Calculated properties

crystal; space group; system; functional; result
vanadium tungsten cobalt germanide VW₃Co₄Ge₄; Pm, No. 6; -; r²SCAN; theoretical Eg 0.00 eV
Pt₃Pd₂ intermetallic; I4/mmm, No. 139; (110) surface plane, 3.9 Å thick layer; EAM (force field); surface energy per unit area 2.17 J/m²
TaCo₄Ga₃ intermetallic; I4/mmm, No. 139; (100) surface plane, 6.1 Å thick layer; r²SCAN; surface energy per unit area 1.96 J/m²
W3VS4Se4; P3m1; neutral Se-on-S antisite (site 3 of 4), 36-atom cell; r²SCAN+D3(BJ); "density of states within about 0.4 eV of the Fermi energy 0.105 states/eV per atom; spin polarization around the Fermi energy -41.81 %; total spin magnetic moment of the cell 2.822 Bohr magnetons; largest single-site spin moment (m_max) 0.958 Bohr magnetons"